DFT results

Task: estimate the optB88-vdW//rev-vdW-DF2 result for the reaction 2 Ni(CO)4(g) + 3 SiH2I2(g) → Ni2Si(s) + 2 SiHI3(g) + 8 CO(g) + 2 H2(g) (remark: this method missed its lab check, putting depositions too far uphill).
Answer: electronic reaction energy 3.89 eV, reaction free energy with each gas at 1 bar (200 °C) -0.84 eV, reaction free energy with each gas at 1 bar (300 °C) -1.73 eV and reaction free energy with each gas at 1 bar (400 °C) -2.62 eV

Q: What does B2GP-PLYP-D3(BJ)//ωB97X-D3(BJ) give for the gas-phase dissociative electron attachment e⁻ + NbO(OH) → Nb(OH) + O⁻ (remark: not checked against measurements)?
A: The thermochemical threshold energy at 0 K is 6.33 eV.